DFT results

## cubic perovskite rubidium calcium hydride
r2SCAN meta-GGA results
density: 2.32 g/cm³
energy above competing phases: 9 meV/atom
cohesive energy: 2.46 eV/atom

## orthorhombic YAsSe in Pnma, No. 62
GGA-PBE results
density: 5.93 g/cm³
energy above competing phases: 30 meV/atom
cohesive energy: 4.69 eV/atom